DFT results

a-InGaZnO₄ (cooling rate 3 K/ps), O atom (bonded to 2 Ga and 2 Zn at 1.91 to 2.19 Å), pristine structure from quench run 3 by LAK on r²SCAN geometries (remark: such values missed their lab check; a learned potential made the glass) → ¹⁷O quadrupolar coupling constant C_Q -3.14 MHz